Relaxed structures from a DFT study of atomic H adsorbed on Si-terminated NiSi2(111) precovered with 13.0 Si per nm²

They can include metastable forms and reference structures, such as a clean host or a free molecule. Learned potentials proposed many of the starting structures, and made any amorphous part.

A slab (HNi36Si87), relaxed in rev-vdW-DF2 with the first 54 atoms held:
124
Lattice="11.5344 0 0 -5.7672 9.9891 0 0 0 27.5" pbc="T T F"
Si 0 2.22 6
Si 3.845 2.22 6
Si 7.69 2.22 6
Si -1.922 5.55 6
Si 1.922 5.55 6
Si 5.767 5.55 6
Si -3.845 8.879 6
Si 0 8.879 6
Si 3.845 8.879 6
Ni 1.922 1.11 6.785
Ni 5.767 1.11 6.785
Ni 9.612 1.11 6.785
Ni 0 4.44 6.785
Ni 3.845 4.44 6.785
Ni 7.69 4.44 6.785
Ni -1.922 7.769 6.785
Ni 1.922 7.769 6.785
Ni 5.767 7.769 6.785
Si 0 0 7.57
Si 3.845 0 7.57
Si 7.69 0 7.57
Si -1.922 3.33 7.57
Si 1.922 3.33 7.57
Si 5.767 3.33 7.57
Si -3.845 6.659 7.57
Si 0 6.659 7.57
Si 3.845 6.659 7.57
Si 1.922 1.11 9.139
Si 5.767 1.11 9.139
Si 9.612 1.11 9.139
Si 0 4.44 9.139
Si 3.845 4.44 9.139
Si 7.69 4.44 9.139
Si -1.922 7.769 9.139
Si 1.922 7.769 9.139
Si 5.767 7.769 9.139
Ni 0 0 9.924
Ni 3.845 0 9.924
Ni 7.69 0 9.924
Ni -1.922 3.33 9.924
Ni 1.922 3.33 9.924
Ni 5.767 3.33 9.924
Ni -3.845 6.659 9.924
Ni 0 6.659 9.924
Ni 3.845 6.659 9.924
Si 0 2.22 10.709
Si 3.845 2.22 10.709
Si 7.69 2.22 10.709
Si -1.922 5.55 10.709
Si 1.922 5.55 10.709
Si 5.767 5.55 10.709
Si -3.845 8.879 10.709
Si 0 8.879 10.709
Si 3.845 8.879 10.709
Si 0.025 0 12.279
Si 3.871 0.004 12.28
Si -1.898 3.322 12.28
Si 1.94 3.315 12.277
Si 5.803 3.313 12.277
Si 0.02 6.647 12.286
Si 3.873 6.639 12.269
Si -3.815 6.65 12.282
Si 1.946 9.984 12.281
Ni 1.949 5.534 13.047
Ni 5.795 5.532 13.043
Ni 3.871 8.856 13.026
Ni 0.016 2.221 13.088
Ni 3.872 2.23 13.073
Ni 7.728 2.216 13.084
Ni -1.898 5.542 13.08
Ni -3.81 8.874 13.056
Ni 0.016 8.868 13.061
Si 5.797 1.102 13.843
Si 1.949 7.765 13.833
Si 5.793 7.764 13.828
Si 1.947 1.104 13.85
Si 9.639 1.07 13.874
Si 0.025 4.44 13.884
Si 3.873 4.445 13.864
Si 7.717 4.433 13.877
Si -1.897 7.767 13.886
Si 3.885 2.223 15.422
Si 1.952 5.51 15.391
Si 5.825 5.506 15.389
Si 3.89 8.834 15.394
Si -3.825 8.891 15.417
Si 0.062 8.886 15.422
Si 0.013 2.197 15.456
Si 7.761 2.187 15.45
Si -1.881 5.534 15.454
Ni 1.948 7.706 16.132
Ni 5.832 7.7 16.124
Ni 9.659 0.987 16.214
Ni 1.952 1.093 16.179
Ni 5.82 1.089 16.171
Ni 0.042 4.446 16.243
Ni 3.891 4.448 16.231
Ni 7.735 4.429 16.237
Ni -1.881 7.765 16.228
Si 3.888 0.033 16.933
Si 9.655 3.171 16.898
Si 1.972 3.324 16.973
Si 5.804 3.316 16.973
Si -3.81 6.673 16.967
Si 0.051 6.685 16.972
Si 3.89 6.705 16.959
Si 0.013 0.069 17.23
Si 7.766 0.071 17.228
Si 1.979 8.016 18.484
Si 5.811 8.012 18.472
Si 1.812 1.285 18.594
Si 5.982 1.282 18.593
Si 3.899 4.708 18.636
Si -1.875 8.028 18.637
Si 0.139 4.835 18.712
Si 7.654 4.827 18.708
Si -1.868 3.698 19.156
Si 3.902 0.322 19.43
Si 5.821 3.548 19.528
Si 1.98 3.553 19.531
Si 3.898 7.004 19.525
Si -3.848 7.062 19.617
Si 0.101 7.07 19.629
H 9.673 2.688 20.268

A slab (HNi36Si87), relaxed in rev-vdW-DF2 with the first 54 atoms held:
124
Lattice="11.5344 0 0 -5.7672 9.9891 0 0 0 27.5" pbc="T T F"
Si 0 2.22 6
Si 3.845 2.22 6
Si 7.69 2.22 6
Si -1.922 5.55 6
Si 1.922 5.55 6
Si 5.767 5.55 6
Si -3.845 8.879 6
Si 0 8.879 6
Si 3.845 8.879 6
Ni 1.922 1.11 6.785
Ni 5.767 1.11 6.785
Ni 9.612 1.11 6.785
Ni 0 4.44 6.785
Ni 3.845 4.44 6.785
Ni 7.69 4.44 6.785
Ni -1.922 7.769 6.785
Ni 1.922 7.769 6.785
Ni 5.767 7.769 6.785
Si 0 0 7.57
Si 3.845 0 7.57
Si 7.69 0 7.57
Si -1.922 3.33 7.57
Si 1.922 3.33 7.57
Si 5.767 3.33 7.57
Si -3.845 6.659 7.57
Si 0 6.659 7.57
Si 3.845 6.659 7.57
Si 1.922 1.11 9.139
Si 5.767 1.11 9.139
Si 9.612 1.11 9.139
Si 0 4.44 9.139
Si 3.845 4.44 9.139
Si 7.69 4.44 9.139
Si -1.922 7.769 9.139
Si 1.922 7.769 9.139
Si 5.767 7.769 9.139
Ni 0 0 9.924
Ni 3.845 0 9.924
Ni 7.69 0 9.924
Ni -1.922 3.33 9.924
Ni 1.922 3.33 9.924
Ni 5.767 3.33 9.924
Ni -3.845 6.659 9.924
Ni 0 6.659 9.924
Ni 3.845 6.659 9.924
Si 0 2.22 10.709
Si 3.845 2.22 10.709
Si 7.69 2.22 10.709
Si -1.922 5.55 10.709
Si 1.922 5.55 10.709
Si 5.767 5.55 10.709
Si -3.845 8.879 10.709
Si 0 8.879 10.709
Si 3.845 8.879 10.709
Si 0.029 0.003 12.277
Si 3.869 0.004 12.286
Si -1.887 3.322 12.286
Si 1.942 3.312 12.282
Si 5.792 3.3 12.28
Si 3.877 6.637 12.267
Si -3.813 6.654 12.285
Si 0.027 6.653 12.282
Si 1.952 9.985 12.277
Ni 1.955 5.536 13.039
Ni 5.8 5.517 13.023
Ni 3.878 8.858 13.021
Ni 0.025 2.213 13.105
Ni 3.859 2.217 13.109
Ni 7.729 2.218 13.064
Ni -1.891 5.549 13.072
Ni -3.815 8.884 13.074
Ni 0.025 8.876 13.054
Si 5.806 1.105 13.845
Si 5.792 7.744 13.792
Si 1.955 7.766 13.817
Si 1.94 1.106 13.92
Si 9.636 1.078 13.859
Si 0.031 4.442 13.867
Si 3.874 4.445 13.858
Si 7.725 4.431 13.851
Si -1.887 7.777 13.87
Si 7.775 2.191 15.435
Si -1.878 5.542 15.44
Si 1.963 5.532 15.384
Si 5.835 5.485 15.366
Si 3.903 8.848 15.374
Si -3.827 8.9 15.432
Si 0.075 8.895 15.416
Si 0.008 2.223 15.484
Si 3.867 2.215 15.467
Ni 1.973 7.733 16.121
Ni 5.824 7.663 16.079
Ni 9.654 1.015 16.189
Ni 5.836 1.096 16.166
Ni 7.757 4.41 16.202
Ni 0.035 4.468 16.216
Ni 3.889 4.452 16.223
Ni -1.881 7.777 16.207
Ni 1.931 1.101 16.33
Si 3.92 0.022 16.936
Si 5.815 3.327 16.944
Si -3.807 6.647 16.937
Si 9.662 3.224 16.987
Si 1.944 3.375 16.969
Si 0.069 6.694 16.954
Si 3.892 6.703 16.952
Si 5.767 9.915 16.994
Si 7.786 0.093 17.231
Si 2.034 8.026 18.478
Si 5.857 8.048 18.451
Si 6.091 1.356 18.597
Si 4.014 4.783 18.641
Si -1.815 8.042 18.616
Si 2.126 1.442 18.7
Si 0.045 4.742 18.658
Si 7.907 4.769 18.655
H 0.928 0.895 19.43
Si -1.802 3.39 19.362
Si 4.106 0.316 19.458
Si 5.968 3.627 19.457
Si 2.073 3.725 19.491
Si -3.78 7.028 19.521
Si 0.139 6.998 19.541
Si 3.968 7.059 19.536

A slab (HNi36Si87), relaxed in rev-vdW-DF2 with the first 54 atoms held:
124
Lattice="11.5344 0 0 -5.7672 9.9891 0 0 0 27.5" pbc="T T F"
Si 0 2.22 6
Si 3.845 2.22 6
Si 7.69 2.22 6
Si -1.922 5.55 6
Si 1.922 5.55 6
Si 5.767 5.55 6
Si -3.845 8.879 6
Si 0 8.879 6
Si 3.845 8.879 6
Ni 1.922 1.11 6.785
Ni 5.767 1.11 6.785
Ni 9.612 1.11 6.785
Ni 0 4.44 6.785
Ni 3.845 4.44 6.785
Ni 7.69 4.44 6.785
Ni -1.922 7.769 6.785
Ni 1.922 7.769 6.785
Ni 5.767 7.769 6.785
Si 0 0 7.57
Si 3.845 0 7.57
Si 7.69 0 7.57
Si -1.922 3.33 7.57
Si 1.922 3.33 7.57
Si 5.767 3.33 7.57
Si -3.845 6.659 7.57
Si 0 6.659 7.57
Si 3.845 6.659 7.57
Si 1.922 1.11 9.139
Si 5.767 1.11 9.139
Si 9.612 1.11 9.139
Si 0 4.44 9.139
Si 3.845 4.44 9.139
Si 7.69 4.44 9.139
Si -1.922 7.769 9.139
Si 1.922 7.769 9.139
Si 5.767 7.769 9.139
Ni 0 0 9.924
Ni 3.845 0 9.924
Ni 7.69 0 9.924
Ni -1.922 3.33 9.924
Ni 1.922 3.33 9.924
Ni 5.767 3.33 9.924
Ni -3.845 6.659 9.924
Ni 0 6.659 9.924
Ni 3.845 6.659 9.924
Si 0 2.22 10.709
Si 3.845 2.22 10.709
Si 7.69 2.22 10.709
Si -1.922 5.55 10.709
Si 1.922 5.55 10.709
Si 5.767 5.55 10.709
Si -3.845 8.879 10.709
Si 0 8.879 10.709
Si 3.845 8.879 10.709
Si 3.877 0.001 12.288
Si -1.896 3.312 12.279
Si 1.948 3.305 12.279
Si 5.809 3.306 12.284
Si -3.814 6.654 12.272
Si 0.022 6.665 12.281
Si 3.877 6.651 12.265
Si -5.739 9.954 12.274
Si 1.944 9.987 12.283
Ni 0.023 2.168 13.043
Ni 5.802 5.532 13.021
Ni 1.961 5.55 13.036
Ni 3.858 8.86 13.04
Ni 3.874 2.228 13.096
Ni 7.739 2.217 13.098
Ni -1.902 5.556 13.066
Ni -3.794 8.862 13.064
Ni 0.021 8.87 13.075
Si 0.029 4.411 13.704
Si 3.887 4.455 13.841
Si 5.787 7.766 13.815
Si 1.95 1.08 13.855
Si 5.814 1.098 13.86
Si 9.641 1.06 13.902
Si 7.72 4.437 13.859
Si -1.89 7.769 13.915
Si 1.955 7.771 13.872
Si 0.011 2.087 15.413
Si 3.89 2.211 15.448
Si -1.865 5.509 15.429
Si 1.937 5.499 15.371
Si 5.836 5.484 15.365
Si 3.872 8.837 15.43
Si -3.827 8.853 15.445
Si 0.061 8.876 15.448
Si 7.801 2.2 15.485
Ni 0.032 4.301 15.931
Ni 5.804 7.641 16.082
Ni 1.963 1.047 16.195
Ni 5.848 1.091 16.183
Ni 7.749 4.429 16.201
Ni 3.907 4.458 16.19
Ni 1.902 7.673 16.189
Ni 9.667 1.002 16.26
Ni -1.851 7.733 16.275
Si 1.943 3.328 16.797
Si 3.908 0.02 16.924
Si 5.815 3.332 16.939
Si 0.038 6.468 16.872
Si -3.828 6.663 16.948
Si -1.825 3.251 16.959
Si 3.877 6.709 16.955
Si 7.772 0.092 17.235
Si 0.008 0.291 17.466
Si 5.831 8.083 18.385
Si 1.998 8.084 18.509
Si 5.944 1.353 18.627
Si 1.755 1.493 18.655
Si 3.948 4.822 18.652
Si 7.819 4.817 18.659
Si -1.897 8.146 18.661
Si -0.074 5.229 18.943
Si 1.853 3.836 19.164
Si -1.784 3.594 19.314
Si 3.81 0.459 19.388
Si 5.886 3.657 19.434
Si -3.853 7.079 19.527
Si 3.947 7.121 19.521
Si 0.089 7.429 19.758
H 0.131 7.883 21.193
